| crystal | system | method | remark | log10 of the uptake rate ratio of Mo(110) to Si₃N₄ at 400 °C |
|---|---|---|---|---|
| bare Mo(110) versus amorphous Si₃N₄ with surface densities of 4.3 nm⁻² NH₂ and 4.3 nm⁻² NH | initial uptake of MoCl5 after the inhibitor aniline (100 Pa; a full layer wherever it stays), precursor gas at 10 Pa | transition-state theory on rev-vdW-DF2//r2SCAN+rVV10 (no better than guessing on published processes) | this method missed its lab check on sticking probabilities; first steps on ideal surfaces, not a film's selectivity; one patch of a glass that a learned potential made; the slab has a lower form; this approach missed its lab check on selectivity; uptake on Si3N4 may be too high | -2.8 |